First-principles data

the reaction SiH3CH3* → CH3* + SiH3* on Si-terminated Mo3Si(110) precovered with 3.7 N(CH3)2 per nm², 1.35 nm² cell by r2SCAN+rVV10//rev-vdW-DF2 (remark: not checked against measurements; the layer rearranges into a higher form than its reference, and a lower one may exist; the search may have missed a lower arrangement of the layer) → reaction energy E_rxn, non-interacting separate adsorbates 0.78 eV
a-InGaZnO4 slab with a surface OH concentration of 6.9 per nm², reaction O-InEt2* + H2O → O-InEt(OH)* + C2H6 (co-reactant's ligand exchange; following O-H* + InEt3 → O-InEt2* + C2H6; the grafted In is bonded to two O of the surface), A_cell = 1.16 nm² by r2SCAN+rVV10 (remark: not checked against measurements; one patch of a glass that a learned potential made; other bonds change too) → energy of the separated products relative to the separated reactants -0.65 eV, reaction energy ΔE from non-interacting reactants to adsorbed products, desorption not included -1.05 eV, desorption energy of the gaseous byproduct 0.40 eV
CH3CH2OH(ads) → CH3CHOH(ads) + H(ads) on Ir(111) at a CO precoverage of 7.8 nm⁻², slab cell with a surface area of 1.03 nm² by RPBE//rev-vdW-DF2 (remark: not checked against measurements; the layer rearranges into a higher form than its reference, and a lower one may exist) → reaction energy E_rxn, non-interacting separate adsorbates 0.74 eV
reaction Zr(C2H5)Cp2Cl* + H* → ZrCp2Cl* + C2H6* on Al-terminated D023-ZrAl3(110) by optB88-vdW//rev-vdW-DF2 (remark: this method puts whole depositions too far uphill) → reaction energy E_rxn, non-interacting separate adsorbates -0.84 eV
a-WO3, reaction W-O + HF → W-F + H-O of one molecule with one W-O bond, mean of representative bonds, n = 3 by PBE0-D3(BJ) on r2SCAN+rVV10 geometries (remark: the same calculation in r2SCAN+rVV10 missed its lab check on reaction energies; a learned potential made the glass; its cells are open ones, with large voids; the search is unsure in glasses with a metal; at some sites the attacked bond doesn't fully break) → energy of the product minus that of the free molecule plus the empty glass 0.10 eV
reaction Ti(N(CH3)2)2Cl2* + SiCl3* → Ti(N(CH3)2)2Cl* + SiCl4* on Si-terminated C49-TiSi2(021) (axes a < c < b) by r2SCAN+rVV10//rev-vdW-DF2 (remark: this method puts whole depositions too far uphill) → reaction energy E_rxn, non-interacting separate adsorbates 0.83 eV
reaction Mo(PF3)* → Mo* + PF3* on Mo/Si-terminated tetragonal MoSi2(110) by optB88-vdW//rev-vdW-DF2 (remark: this method puts whole depositions too far uphill; a ligand is bound by another atom than usual) → reaction energy E_rxn, non-interacting separate adsorbates 0.05 eV
Al–ligand bond scission Al(Me-amd)* → Al* + Me-amd* on Al/Ru-terminated RuAl(110), Me-amd: N,N'-dimethylacetamidinate by RPBE//rev-vdW-DF2 (remark: this method puts whole depositions too far uphill) → reaction energy E_rxn, non-interacting separate adsorbates 0.96 eV
the reaction SiI2* → SiI* + I* on Si-terminated HfSi(210) (axes b < c < a) by RPBE//rev-vdW-DF2 (remark: not checked against measurements) → reaction energy E_rxn, non-interacting separate adsorbates -0.14 eV
CH3CCH* → CH3CC* + H* on Al/Cu-terminated θ-CuAl2(101) by r2SCAN+rVV10//rev-vdW-DF2 (remark: not checked against measurements) → reaction energy E_rxn, non-interacting separate adsorbates 0.60 eV
Ge(111) with a monolayer of H (one on each outermost Ge atom), etch step (*Ge)SiH2F → *GeH + SiHF(g) (SiHF leaving), A_cell = 1.25 nm² by HSE06-D3(BJ)//r2SCAN+rVV10 with a CCSD(T) cluster correction (remark: r2SCAN+rVV10 missed its lab check on desorption) → reaction energy E_rxn with the separated products as the final state 2.52 eV
Rh(acac)2* + H* → Rh(acac)* + Hacac* on Rh(100), Hacac: acetylacetone (enol), acac: acetylacetonate by RPBE//rev-vdW-DF2 (remark: this method puts whole depositions too far uphill) → reaction energy E_rxn, non-interacting separate adsorbates -0.42 eV
CHCH2NH2* dissociation to CCH2NH2* + H* on the CoSi2(110) surface exposing both Co and Si by rev-vdW-DF2 (remark: not checked against measurements) → reaction energy E_rxn, non-interacting separate adsorbates 0.77 eV
surface reaction HCHO_ads → HCO_ads + H_ads on Ru(0001) with 5.9 × 10¹⁴ cm⁻² of preadsorbed Cl, slab cell with a surface area of 1.02 nm² by r2SCAN+rVV10//rev-vdW-DF2 (remark: not checked against measurements) → reaction energy E_rxn, non-interacting separate adsorbates -0.65 eV
hydroxylated β-Ga2O3(010) surface (5.8 terminal OH nm⁻², 5.8 bridging OH nm⁻²), reaction O-H* + In(NMe2)3 → O-In(NMe2)2* + HNMe2 (first ligand exchange), in-plane supercell area 1.37 nm² by ωB97M-V//r2SCAN+rVV10 (remark: not checked against measurements) → overall reaction energy, from separated reactants to separated products -1.77 eV, energy change from the separated reactants to the separated products, at the energetically preferred site found -2.82 eV, product-complex energy relative to the separated reactants (products adsorbed, not yet desorbed) -1.74 eV, desorption energy E_des (gaseous product) -0.03 eV
β-Si3N4(0001) (NH2: 6.0/nm², NH: 6.0/nm²), reaction N-H* + N-Ga(NH2)2* → (N)2Ga(NH2)* + NH3 (condensation; following N-H* + GaMe3 → N-GaMe2* + CH4 and then N-GaMe2* + NH3 → N-GaMe(NH2)* + CH4 and then N-GaMe(NH2)* + NH3 → N-Ga(NH2)2* + CH4; the grafted Ga is bonded to one N and one NH2 of the surface), A_cell = 1.50 nm² by RPBE//r2SCAN+rVV10 (remark: not checked against measurements) → energy of reaction including desorption of the gaseous product 0.31 eV, reaction energy to the separated products, at the best site found -0.37 eV, reaction energy excluding product desorption 0.08 eV, desorption energy of the gaseous byproduct 0.23 eV
reaction Al(N(CH3)2)(Cp)* → Al(N(CH3)2)* + (Cp)* on Al/Cu-terminated η2-CuAl(001) (axes b < c < a) by RPBE//rev-vdW-DF2 (remark: this method puts whole depositions too far uphill) → reaction energy E_rxn, non-interacting separate adsorbates -0.02 eV
clean Ta(110), reaction Ru(dmbd)(CO)3 → Ru(dmbd)(CO)2* + CO* (dissociative adsorption; dmbd = 2,3-dimethylbutadiene), in-plane supercell area 1.23 nm² by r2SCAN+rVV10 (remark: not checked against measurements) → ΔE_rxn from the separated reactants to the product, at the most favourable site found -8.90 eV
reaction Ti(CH3)Cl3* + SiI3* → Ti(CH3)Cl2* + SiClI3* on the Si/Ti-terminated Ti5Si3(0001) surface by RPBE//rev-vdW-DF2 (remark: this method puts whole depositions too far uphill; the program warned about an electronic state; an adsorbed state has a lower form, perhaps behind a barrier; a pose with a barely broken bond is lower) → reaction energy E_rxn, non-interacting separate adsorbates 1.38 eV
fluorinated monoclinic HfO2(-111) surface at a F coverage of 18.3 nm⁻², ligand transfer F* + TiCl4 → Cl* + TiFCl3, which hands Cl to a top Hf atom (originally bonded to 5 F and 3 O; already with 1 Cl in place of as many F), 1.31 nm² slab cell by rev-vdW-DF2//r2SCAN+rVV10 (remark: not checked against measurements; the ligand ends on another atom; the starting surface has a lower form; the surface is metastable, as it has a lower form) → reaction energy from the most strongly bound state found to the separated products 0.86 eV
the reaction W((CH3)3CN)2(N(CH3)2)2* → W(CH3C(CH2)(CH3)N)((CH3)3CN)(N(CH3)2)2* + H* on Si-terminated tetragonal WSi2(112) by r2SCAN+rVV10//rev-vdW-DF2 (remark: this method puts whole depositions too far uphill) → reaction energy E_rxn, non-interacting separate adsorbates -0.66 eV
CH3N(CH3)CH2C(CH2)O* → CH3N(CH3)CHC(CH2)O* + H* on the Ni/Si-terminated NiSi(010) surface (lattice parameters b < a < c) by optB88-vdW//rev-vdW-DF2 (remark: not checked against measurements) → reaction energy E_rxn, non-interacting separate adsorbates -0.53 eV
clean W(110), reaction SiH2Cl* → SiH2* + Cl* (further dissociation; following SiH2Cl2 → SiH2Cl* + Cl*; the grafted Si is bonded to three W of the surface), in-plane supercell area 1.13 nm² by r2SCAN+rVV10 (remark: not checked against measurements) → ΔrE -0.88 eV
bare Si0.5Ge0.5(100), with buckled dimers (p(2×2)), etch step (*GeI)(*Si)2SiI → (*Si)2SiI2 + *Ge (I moving from its neighbour; once the site has reacted with 1 I2), 1.22 nm² cell by r2SCAN+rVV10 (remark: not checked against measurements; one random arrangement of the alloy; other bonds change too) → reaction energy (to the product, at the best site found) 2.83 eV
the reaction EtCpH* → (EtCp)* + H* on Al-terminated NiAl(100), EtCpH: 1-ethylcyclopentadiene by r2SCAN+rVV10//rev-vdW-DF2 (remark: not checked against measurements) → reaction energy E_rxn, non-interacting separate adsorbates -0.33 eV
adsorbate-free amorphous Al2O3, ligand transfer O* + COCl2 → O-COCl* + Cl*, which hands Cl to a top Al atom (originally bonded to 3 O), 1.11 nm² slab cell by HSE06-D3(BJ)//r2SCAN+rVV10 (remark: not checked against measurements; one patch of a glass that a learned potential made; the ligand ends on another atom) → reaction energy from the separated reactants to the product -2.21 eV
Si(100)-(2×1) saturated with coadsorbed NH2 and H (one of each per dimer, NH2 in a same-side arrangement along the row), etch step (*Si)2(*SiH)Si(NH2) + HBr(g) → (*Si)2(*SiH)SiBr + NH3(g) (HBr replacing NH2), A_cell = 1.18 nm² by rev-vdW-DF2//r2SCAN+rVV10 (remark: not checked against measurements) → energy of the separated products relative to the separated reactants -0.80 eV, adsorbed product complex energy with respect to the isolated reactants -1.03 eV, desorption energy E_des of the volatile product 0.23 eV
HI dissociation (HI* → H* + I*) on NbSi2(10-12), Si terminated, at an I precoverage of 5.2 per nm², slab cell with a surface area of 1.53 nm² by rev-vdW-DF2 (remark: not checked against measurements) → reaction energy E_rxn, non-interacting separate adsorbates -1.11 eV
hydroxylated (101) surface of α-cristobalite SiO2, 4.9 OH nm⁻², all single silanols, reaction O-V(NMe2)3* → O-VH(NMe2)2* + MeN=CH2 (β-hydride elimination; following O-H* + V(NMe2)4 → O-V(NMe2)3* + HNMe2; the grafted V is bonded to one O of the surface), in-plane supercell area 1.63 nm² by ωB97M-V//r2SCAN+rVV10 with a CCSD(T) cluster correction (remark: not checked against measurements; the initial surface has a lower form; the reference surface isn't in its lowest form) → energy change of reaction, final state = separated products 2.16 eV, reaction energy, final state = products on the surface before desorption 1.16 eV
Si3H8* → SiH3SiHSiH3* + H* step on IrSi(011) with Si termination, axes b < a < c, and 8.9 Cl per nm² preadsorbed, slab cell with a surface area of 1.57 nm² by RPBE//rev-vdW-DF2 (remark: not checked against measurements; the layer rearranges into a higher form than its reference, and a lower one may exist) → reaction energy E_rxn, non-interacting separate adsorbates 0.81 eV
the reaction C2H2* → CHC* + H* on Sc/Si-terminated ScSi(010) (axes c < a < b) by RPBE//rev-vdW-DF2 (remark: not checked against measurements) → reaction energy E_rxn, non-interacting separate adsorbates 0.09 eV
amorphous Si2N2O surface with 1.7 NH2/nm², 3.4 OH/nm² and 3.4 NH/nm², etch step (*N)(*O)2Si(NH2) + H2O(g) → (*N)(*O)2Si(OH) + NH3(g) (H2O replacing NH2), Si center, neighbors before reaction O (1.63 Å), O (1.64 Å), N (1.71 Å) and N (1.72 Å), scission of the 1.71 Å bond, 1.18 nm² cell by r2SCAN+rVV10 (remark: not checked against measurements; its edge-sharing tetrahedra may be unusually reactive; one patch of a glass that a learned potential made; one site of one small amorphous model; the surface is metastable, as it has a lower form) → energy of the separated products relative to the separated reactants -0.40 eV, adsorbed product complex energy with respect to the isolated reactants -0.95 eV, desorption energy E_des of the volatile product 0.56 eV